Simulation summary

Nb-doped Σ11 (332)[1-10] symmetric tilt grain boundary in bcc Mo, 0.93 nm² per solute atom; DFT-PBEsol (remark: the same calculation in r2SCAN missed its lab check); E_seg at the most favorable segregation site, relative to a substitutional site in bulk Mo (negative if bound) -0.19 eV